compound & space group & system & theory & remark & result \\
\hline
alpha-Al2O3 & R-3c & Sr on Al's site & HSE06 & - & closest strontium–oxygen distance, charge state +1 2.15 Å; off-center displacement of Sr (charge state +1) 0.50 Å; closest strontium–oxygen distance, charge state 0 2.13 Å; off-center displacement of Sr (charge state 0) 0.51 Å; closest strontium–oxygen distance, charge state -1 2.13 Å; off-center displacement of Sr (charge state -1) 0.48 Å \\
rhombohedral BaTiO3 & R3m & Sr on Ba's site & DD-RSH-CAM & this charge state isn't settled & closest strontium–oxygen distance, charge state +2 2.52 Å; off-center displacement of Sr (charge state +2) 0.15 Å; closest strontium–oxygen distance, charge state 0 2.66 Å; off-center displacement of Sr (charge state 0) 0.07 Å \\